r²SCAN, at 0 K, by one route predicts that delta-AlO(OH) (No. 31) has a spontaneous polarization P_s of 22.9 μC/cm².
GGA-PBE predicts that LiFe6Ge6 (No. 191) has a V/N of 13.4 Å³ per atom.
GGA-PBE gives Cs3EuBr3Cl2 (No. 7) a V/N of 52.9 Å³ per atom.
r²SCAN predicts that CeRhPt2 (No. 164) has an elastic shear modulus of 67 GPa and a Young's modulus of elasticity of 179 GPa.
PBEsol+DMFT at 600 K with a fixed double counting, paramagnetic gives Mn5RuO8 (C2/m) (double counting: fixed, kelvin: 600) a DMFT gap in the paramagnetic phase of 0.0 eV, a largest long-lived local moment of the paramagnet along a single axis from dynamical mean-field theory of 4.7 Bohr magnetons and a largest instantaneous local magnetic moment along one axis from DMFT of 4.75 Bohr magnetons.
r²SCAN+U predicts that Mg2Ni5O4F6 (R-3m) has a mass per unit volume of 4.77 g/cm^3 and an energy relative to the most stable decomposition products of 70 meV per atom.
r²SCAN+U gives Ni5F12 (P2/m) a mass per unit volume of 4.47 g/cm^3.
the Bethe-Salpeter equation (on r²SCAN's bands, from HSE06's gap) predicts that Tl2ThF6 (P-62m) (gap: HSE06) has an E_opt (lowest bright exciton, band gap from HSE06) of 4.02 eV.